First-principles data

## clean aluminum (111) surface, ordered monolayer of the thiol C6HF5S (R-SH → RS* + ½ H2, R = pentafluorophenyl), molecular coverage 4.15 nm⁻², 2 per periodic cell
r2SCAN+rVV10 on rev-vdW-DF2 geometries results
remark: not checked against measurements
φ (uncoated substrate): 4.15 eV

## clean iridium (111) surface, ordered monolayer of the thiol C11H24S (R-SH → RS* + ½ H2, R = undecyl), molecular coverage 4.49 nm⁻², 2 per periodic cell
BEEF-vdW on rev-vdW-DF2 geometries results
remark: not checked against measurements
φ (uncoated substrate): 5.72 eV

## bare Cu(100), ordered monolayer of the phosphonic acid C6H6F9O3P (R-PO(OH)2 → RPO3H* + ½ H2, R = 1H,1H,2H,2H-perfluorohexyl), 3.16 molecules per nm², 1 per cell
optB88-vdW on rev-vdW-DF2 geometries results
remark: not checked against measurements; noisy by about 0.05 eV
φ (uncoated substrate): 4.87 eV